Computed values

non-crystalline InGaZnO4, Zn atom (neighbours O at 1.84, 1.87 and 1.96 Å; nearest metal Ga at 3.05 Å; 2.42 Å from the defect) at an O vacancy (charge +2; the missing O was bonded to 2 In and 1 Zn; nearest metals In at 1.9 Å, In at 2.3 Å, Zn at 2.4 Å, Ga at 3.4 Å and Ga at 3.5 Å); r2SCAN ΔSCF (remark: not checked against measurements; a learned potential made the glass; includes a lasting rearrangement of the glass; without the cell's charged background, about 0.2 eV higher per unit of positive charge); Zn 2p binding energy relative to the average for zinc in the defect-free film: 0.78 eV